Computed values

Tris(acetylacetonato)ruthenium adsorbed on clean Cu(111) surface (1.48 nm² supercell) was studied in rev-vdW-DF2//r²SCAN+rVV10 (remark: this method missed its lab check on desorption; a lower, reacted state exists), where its molecular adsorption energy, E(surface + molecule) − E(surface) − E(molecule) equals -0.52 eV. Bis(ethylbenzene)molybdenum adsorbed on TiN(111), with a full layer of O in the places of the next N, and H on one O in three (1.62 nm² cell) was studied in r²SCAN+rVV10 (remark: not checked against measurements), where its molecular adsorption energy, E(surface + molecule) − E(surface) − E(molecule) equals -1.35 eV. H2 adsorbed on a full inhibitor layer of pyrrole (bound by pyrrole → C4H4N* + ½ H2; 4.7 per nm²) on clean W(110) surface (1.48 nm² supercell) was studied in rev-vdW-DF2//r²SCAN+rVV10 (remark: r2SCAN+rVV10 missed its lab check on layers' densities and losses), where its molecular adsorption energy, E(surface + molecule) − E(surface) − E(molecule) equals -0.13 eV. Tricarbonyl(trimethylenemethane)ruthenium adsorbed on clean a-HfO$_2$ surface (1.19 nm² supercell) was studied in rev-vdW-DF2//r²SCAN+rVV10 (remark: this method missed its lab check on desorption; one patch of a glass that a learned potential made; the adsorbed molecule has a nearly broken bond), where its molecular adsorption energy, E(surface + molecule) − E(surface) − E(molecule) equals -0.82 eV. H2 adsorbed on methylated amorphous SiO2 (a model of SiOCH), with 2.8 Si-CH3 and 1.4 OH per nm², carrying the product of O-H* + WCl5 → O-WCl4* + HCl (1.45 nm² cell) was studied in optB88-vdW//r²SCAN+rVV10 (remark: not checked against measurements; one patch of a glass that a learned potential made; the reference surface relaxed to a lower form; the slab may have a lower form), where its molecular adsorption energy, E(surface + molecule) − E(surface) − E(molecule) equals -0.04 eV. Bis(ethylbenzene)molybdenum adsorbed on OH- and NH-terminated β-Si$_3$N$_4$(0001) (6.0 OH/nm², 6.0 NH/nm²) (1.50 nm² supercell) was studied in rev-vdW-DF2//r²SCAN+rVV10 (remark: not checked against measurements; the slab has a lower form), where its molecular adsorption energy, E(surface + molecule) − E(surface) − E(molecule) equals -0.80 eV. Within r²SCAN+rVV10, bis(cyclopentadienyl)ruthenium adsorbed on (110)-oriented silicon terminated with one hydrogen per topmost surface atom (1.25 nm² supercell) (remark: not checked against measurements) is found to have a molecular adsorption energy, E(surface + molecule) − E(surface) − E(molecule) of -0.42 eV. HfCl4 adsorbed on a full inhibitor layer of (dimethylamino)trimethylsilane (bound by SiMe3(NMe2) → SiC3H9* + C2H6N*; 1.1 per nm²) on (110) face of molybdenum with a half monolayer of atomic oxygen adsorbed in threefold hollow positions (2×1 periodicity) (1.82 nm² supercell) was studied in rev-vdW-DF2//r²SCAN+rVV10 (remark: not checked against measurements), where its molecular adsorption energy, E(surface + molecule) − E(surface) − E(molecule) equals -1.08 eV. Imidazole adsorbed on bare Ru(0001) (1.01 nm² cell) was studied in rev-vdW-DF2//r²SCAN+rVV10 (remark: this method missed its lab check on desorption), where its molecular adsorption energy, E(surface + molecule) − E(surface) − E(molecule) equals -1.70 eV. (1-ethyl-1,4-cyclohexadiene)(ethylbenzene)ruthenium adsorbed on bare Co(0001) (1.47 nm² cell) was studied in rev-vdW-DF2//r²SCAN+rVV10 (remark: this method missed its lab check on desorption; the adsorbed molecule has a nearly broken bond), where its molecular adsorption energy, E(surface + molecule) − E(surface) − E(molecule) equals -1.89 eV. Within r²SCAN+rVV10, MoO2Cl2 adsorbed on a full inhibitor layer of aniline (bound by aniline + OH* → C6H6N* + H2O; 3.6 per nm²), less one molecule per cell, on wurtzite CoO(0001) with 5.7 bridging OH per nm² (a model of cobalt's native oxide) (1.40 nm² cell) (remark: not checked against measurements; includes a rearrangement of the surface) is found to have a molecular adsorption energy, E(surface + molecule) − E(surface) − E(molecule) of -2.24 eV. MoO2Cl2 adsorbed on a full inhibitor layer of butanethiol (bound by BuSH → C4H9S* + ½ H2; 5.7 per nm²), less one molecule per cell, on clean Ir(111) surface (1.59 nm² supercell) was studied in r²SCAN+rVV10 (remark: not checked against measurements; the adsorbed precursor is ionized, so this holds only at about one per cell), where its molecular adsorption energy, E(surface + molecule) − E(surface) − E(molecule) equals -1.10 eV. HfCl4 adsorbed on a full inhibitor layer of ethanol (bound by EtOH + OH* → C2H5O* + H2O; 3.4 per nm²) on amorphous MoO$_3$, OH coverage 4.1 nm⁻² (native MoOx model) (1.46 nm² supercell) was studied in rev-vdW-DF2//r²SCAN+rVV10 (remark: not checked against measurements; one patch of a glass that a learned potential made), where its molecular adsorption energy, E(surface + molecule) − E(surface) − E(molecule) equals -1.44 eV. MoO2Cl2 adsorbed on a full inhibitor layer of (dimethylamino)trimethylsilane (bound by SiMe3(NMe2) + H* → SiC3H9* + C2H7N; 3.3 per nm²), less one molecule per cell, on OH/H-terminated Si$_{0.5}$Ge$_{0.5}$(100) (Si-OH and Ge-H on every dimer, alternating from side to side along the row) (1.22 nm² supercell) was studied in rev-vdW-DF2//r²SCAN+rVV10 (remark: not checked against measurements; one random arrangement of the alloy), where its molecular adsorption energy, E(surface + molecule) − E(surface) − E(molecule) equals -0.66 eV. Within rev-vdW-DF2//r²SCAN+rVV10, H2 adsorbed on AlN(0001), with NH2 on three in four of the top Al atoms and NH3 on the rest, carrying the product of RuCpEt(CO)2 → Ru(C5H5)Et(CO)* + CO (1.00 nm² cell) (remark: not checked against measurements; the polar slab has an unscreened field; the precursor's own reaction is doubtful) is found to have a molecular adsorption energy, E(surface + molecule) − E(surface) − E(molecule) of -0.10 eV. Within r²SCAN+rVV10, MoF6 adsorbed on bare CoSi$_2$(111) with the surface stacking sequence Si/Co/Si (1.10 nm² supercell) (remark: not checked against measurements; includes a rearrangement of the surface; the adsorbed molecule has a nearly broken bond) is found to have a molecular adsorption energy, E(surface + molecule) − E(surface) − E(molecule) of -2.88 eV.